Task: estimate the MEAM (force field) result for a (1 1 0) slab of Co3Pd2 [I4/mmm] (3.7-Å-thick slab).
Answer: surface energy 2.01 J/m2

Q: What does LDA give for a (11-20) slab of AlB2-type HfB2 [P6/mmm] (6.3-Å-thick slab)?
A: The work function is 4.51 eV.
As measured, HfB2 (P6/mmm) has a work function of 3.5 eV (thermionic emission).

Q: What does r²SCAN give for the (11-20) surface of Zn2SSe [P3m1] (3.9 Å film) (remark: doubtful: it includes the strain energy of another functional's geometry)?
A: The surface energy is 0.34 J/m2.

Q: What does PBEsol give for a (11-20) slab of ordered GaP0.5As0.5 [P3m1] (3.9-Å-thick slab)?
A: The surface energy is 0.58 J/m2.

Q: What does PBE0@PBE give for a slab cut parallel to the (0001) plane of SiO2 (≈7 Å thick, O → Se substitution at the outermost O sites)?
A: The calculated smallest direct gap is 4.257 eV.

Q: What does PBEsol give for a (0 1 0) slab of NiCu2 [Immm] (14.1-Å-thick slab)?
A: The work function is 4.90 eV.

Q: What does PBEsol give for the (11-20) surface of ThAg2 [P6/mmm] (9.6 Å film)?
A: The calculated band gap is 0.00 eV.

Q: What does HSEsol give for LiLa4CuO8 [Cmmm]?
A: The calculated widest gap near the Fermi level is 2.444 eV and the calculated gap between filled and empty levels is 2.444 eV.